Simulation summary

Formula; System; Functional; Remark; Core-level I 3d5/2 binding-energy shift (relative to I bonded to C in gaseous EtI, after adding the adsorbate-free surface's work function) [eV]; Initial-state part of the I 3d5/2 shift (relative to I bonded to C in gaseous EtI, after adding the adsorbate-free surface's work function) [eV]; Final-state (screening) part of the I 3d5/2 shift (relative to I bonded to C in gaseous EtI, after adding the adsorbate-free surface's work function) [eV]
clean Ru(0001) surface; I atom (bonded to 3 Ru of the surface) of reacted EtI (split into C2H5 (on Ru) and I (on Ru)), surface coverage 0.99 nm⁻²; r2SCAN ΔSCF on r2SCAN+rVV10 geometries; "not checked against measurements; other products may be lower"; -1.31; 1.94; -3.25